Simulation summary

We ran r2SCAN+rVV10 on an O vacancy near the interface of HfO2/SiO2 on Si0.5Ge0.5(001) strained to Si (0.3 Å into the Si0.5Ge0.5 from interface 1, the upper (001) face of Si0.5Ge0.5 against SiO2, total charge 0, reaction: Si-Si + HF → Si-F + H-Si) (remark: one path at one site in one model; an end point may not be fully relaxed; not checked against measurements) and found that its energy of the final state relative to the neutral site alone and HF in the gas is -0.63 eV.

When an O vacancy near the interface of amorphous HfO2 on amorphous SiO2 (model 2) (1.2 Å into the amorphous SiO2 from interface 1, total charge 0, reaction: Si-Si + HF → Si-F + H-Si) is calculated with HSE06 (remark: one path at one site in one model; an end point may not be fully relaxed; may include a change elsewhere in the stack; the products have a lower arrangement; not checked against measurements), the energy of the final state relative to the neutral site alone and HF in the gas is -0.47 eV.